Computed values

rutile titania, biaxial ε_∥ = -1.5%, (110) plane / LDA / static dielectric constant κ 170.0; vs experiment: unstrained TiO2 (rutile, P42/mnm): static permittivity 90 (microwave substrate)
K2PdF4 (P4/mmm) / PBEsol / static dielectric constant κ 4.9
tetragonal magnesium fluoride, biaxial ε_∥ = -3.6%, (001) plane / LDA / static dielectric constant κ 5.4; vs experiment: unstrained MgF2 (P42/mnm): static permittivity 5.1 (hundreds of MHz to tens of GHz)
Hf3SiO8 (C2/m) / PBE (remark: doubtful) / static dielectric constant κ 44.0
RbCl (Pm-3m), -2.4% biaxial strain in the (110) plane / PBEsol / static dielectric constant κ 7.2; vs experiment: unstrained RbCl (NaCl type, Fm-3m): static permittivity 4.92
PZT 50/50 (Pmm2) / PBE / static dielectric constant κ 144.5; vs experiment: PbZr0.5Ti0.5O3 (alloy): static permittivity 625 (bulk ceramic)
cubic BZO (Pm-3m), +2% biaxial strain parallel to (110), zero out-of-plane strain / PBEsol (remark: doubtful) / static dielectric constant κ 96.2; vs experiment: unstrained BaZrO3 (Pm-3m): static permittivity 40 (ceramic, at 7 GHz)
AlGa2InP4 (P-4m2), +3% uniaxial deformation along [001] / PBEsol / static dielectric constant κ 12.9
Al3BP4 (P-43m) / LDA (remark: doubtful) / static dielectric constant κ 11.3
copper indium oxide (P63/mmc), keeping the CuGaO2 lattice / PBEsol / static dielectric constant κ 8.6
Li4PCl (R-3m), biaxial ε_∥ = -1.5%, (0001) plane / PBEsol (remark: doubtful) / static dielectric constant κ 19.8
hafnia (Pca21), +2.4% biaxial strain parallel to (010), zero out-of-plane strain / PBEsol / static dielectric constant κ 26.1; vs experiment: HfO2 (orthorhombic ferroelectric, Pca21): static permittivity 30 (approximate value, polycrystalline film)
Sn2ZrBa3O9 (P4/mmm), biaxial ε_∥ = +2.4%, (001) plane / PBE (remark: doubtful) / static dielectric constant κ 51.8
TiZr3O8 (I-42m) / PBEsol / static dielectric constant κ 42.9
TiZrBa2O6 (Fm-3m) / PBEsol (remark: doubtful) / static dielectric constant κ 101.9
ZnMgO2 (R-3m), biaxial ε_∥ = -2%, (0001) plane / PBE / static dielectric constant κ 16.0